RPBE predicts that the hafnium diarsenide (210) surface [#62] has an E_ad of S using RPBE of -0.87 eV. r²SCAN+rVV10 gives HgSnCl6 [#148] a calculated bandgap energy of 1.82 eV.